Calculated properties

Rh2PtSn4 (No. 12) was studied in r2SCAN meta-GGA, where its interband ε2 (3 eV) equals 15 and its interband ε2 (5 eV) equals 9.3.
Within r2SCAN meta-GGA, LiY4Ru3 (P4/mmm) is found to have an interband ε2 (0.5 eV) of 49, an interband ε2 (0.75 eV) of 35, an interband ε2 (1 eV) of 24, an interband ε2 (1.25 eV) of 21, an interband ε2 (1.5 eV) of 22 and an interband ε2 (2 eV) of 18.
Within r2SCAN+rVV10, La3CuN (No. 127) is found to have an interband ε2 (0.5 eV) of 84, an interband ε2 (0.75 eV) of 47, an interband ε2 (1 eV) of 24, an interband ε2 (1.25 eV) of 24, an interband ε2 (1.5 eV) of 17 and an interband ε2 (2 eV) of 11.
Within r2SCAN meta-GGA, Ba2IrPdGe (No. 129) is found to have an interband ε2 (3 eV) of 13 and an interband ε2 (5 eV) of 5.5.
Within r2SCAN meta-GGA, VFe5 (P4/mmm) is found to have an interband ε2 (3 eV) of 22 and an interband ε2 (5 eV) of 6.4.
Within r2SCAN meta-GGA, BaCaSn3 (P42/mmc) is found to have an interband ε2 (3 eV) of 12 and an interband ε2 (5 eV) of 4.7.
Within r2SCAN meta-GGA, SrCu2InS4 (No. 121) is found to have an interband ε2 (3 eV) of 4.1 and an interband ε2 (5 eV) of 5.2.
Sr3Au3Zn8 (No. 71) was studied in r2SCAN meta-GGA, where its interband ε2 (3 eV) equals 8.3 and its interband ε2 (5 eV) equals 4.2.
La2MnCuN (No. 123) was studied in r2SCAN meta-GGA, where its interband ε2 (0.5 eV) equals 28, its interband ε2 (0.75 eV) equals 37, its interband ε2 (1 eV) equals 33, its interband ε2 (1.25 eV) equals 17, its interband ε2 (1.5 eV) equals 14 and its interband ε2 (2 eV) equals 14.
Within r2SCAN meta-GGA, SrRh2GaSn (P4/nmm) is found to have an interband ε2 (0.5 eV) of 73, an interband ε2 (0.75 eV) of 47, an interband ε2 (1 eV) of 32, an interband ε2 (1.25 eV) of 27, an interband ε2 (1.5 eV) of 23 and an interband ε2 (2 eV) of 16.
NaTlTe2 (No. 187) was studied in r2SCAN+rVV10, where its interband ε2 (3 eV) equals 5.0 and its interband ε2 (5 eV) equals 8.4.
AuZnGa (No. 216) was studied in r2SCAN meta-GGA, where its interband ε2 (0.5 eV) equals 40, its interband ε2 (0.75 eV) equals 29, its interband ε2 (1 eV) equals 26, its interband ε2 (1.25 eV) equals 23, its interband ε2 (1.5 eV) equals 16 and its interband ε2 (2 eV) equals 7.0.
Y2Ag5Zn12 (No. 166) was studied in r2SCAN meta-GGA, where its interband ε2 (0.5 eV) equals 140, its interband ε2 (0.75 eV) equals 88, its interband ε2 (1 eV) equals 55, its interband ε2 (1.25 eV) equals 32, its interband ε2 (1.5 eV) equals 19 and its interband ε2 (2 eV) equals 12.
Within r2SCAN meta-GGA, MnCo2AuN (P4/mmm) is found to have an interband ε2 (3 eV) of 12 and an interband ε2 (5 eV) of 11.
Within r2SCAN meta-GGA, TiNb2AuN (No. 123) is found to have an interband ε2 (0.5 eV) of 55, an interband ε2 (0.75 eV) of 51, an interband ε2 (1 eV) of 43, an interband ε2 (1.25 eV) of 37, an interband ε2 (1.5 eV) of 29 and an interband ε2 (2 eV) of 27.
UNi2B2C (No. 139) was studied in r2SCAN meta-GGA, where its interband ε2 (0.5 eV) equals 91, its interband ε2 (0.75 eV) equals 56, its interband ε2 (1 eV) equals 37, its interband ε2 (1.25 eV) equals 27, its interband ε2 (1.5 eV) equals 24 and its interband ε2 (2 eV) equals 19.